Calculated properties

SrHfBi2Sb4 (space group P4/mmm, No. 123) was studied in PET-OMat-S (machine-learned potential) (remark: doubtful: the cell and its end members may not have kept one structure), where its energy of mixing from SrHfBi6 and SrHfSb6 in the P4/mmm structure equals -19.53 meV/atom.